Computed values

Formula, Space group, System, Method, Remark, Result
acid dissociation [Hf(C6H4O2)(OH)2(H2O)2] ⇌ [Hf(C6H4O2)(OH)3(H2O)]⁻ + H⁺ in water, -, "ligand, in any protonation state: catecholate", ωB97M-V/SMD//B3LYP-D4 with 12 explicit outer waters plus a DLPNO-CCSD(T) correction found without them, the same calculation in ωB97M-V/SMD missed its lab check; the method's mean absolute error on like measurements is 1.9 log units, acidity constant pK_a at 25 °C 6.1
alpha-aluminum oxide, #167, "chlorine atom occupying an oxygen lattice site neighboring a chlorine atom occupying an oxygen lattice site (Cl_O–Cl_O), net charge 0 e", r2SCAN, leaves out electrons in basins with no nucleus, "Bader atomic charge at a single Al site (distance to defect centre: 1.6 Å) 2.07 e; Bader atomic charge at a single O site (distance to defect centre: 1.9 Å) -1.70 e; partial charge q from Bader analysis of one O atom 2.3 Å away from the defect center, the lower in signed value of 2 types there -1.70 e; Bader charge of one O atom 2.3 Å from the defect center (higher value of the 2 types at that distance) -1.63 e; Bader atomic charge at a single O site (distance to defect centre: 2.4 Å) -1.70 e; Bader atomic charge at a single Al site (distance to defect centre: 2.6 Å) 2.49 e"